Computed values

[PBEsol] Fe3IrAl4 in P4/mmm, #123: volume per atom = 12.0 Å3/atom
[HSE06] Sc4Mn4SiGe3 in Pm (remark: not the ground state): volume per atom = 18.0 Å3/atom
[vdW-DF-cx] BaCaPdO3 in C2/c, #15: volume per atom = 15.4 Å3/atom
[PET-OMAD-S (machine-learned potential)] MgCdZnS3 in P6_3mc, #186: volume per atom = 22.1 Å3/atom
[r2SCAN] Nb2Co3Al in P6_3/mmc, #194: volume per atom = 13.0 Å3/atom
[HSE06] Li2AgAsSe4 in I-42m, #121: volume per atom = 24.3 Å3/atom
[PET-OMat-S (machine-learned potential)] Y3CoTe in P21/m: volume per atom = 25.9 Å3/atom
[r2SCAN] Cu2AgInP2O8 in C2/m: volume per atom = 12.2 Å3/atom
[PBEsol] ZrCoSi in Cmcm, #63 (remark: doubtful: it relaxed to a cell whose proportions differ from the given one's by over 8%): volume per atom = 14.4 Å3/atom
[LDA] Y2Sc2BiTe3 in Cmmm, #65: volume per atom = 26.3 Å3/atom
[PBEsol] Co3PtPd in R3m, #160: volume per atom = 12.5 Å3/atom
[SevenNet-l3i5 (machine-learned potential)] Sc3ZnAl2 in P4/mmm (remark: doubtful: it relaxed to a cell whose proportions differ from the given one's by over 8%): volume per atom = 19.0 Å3/atom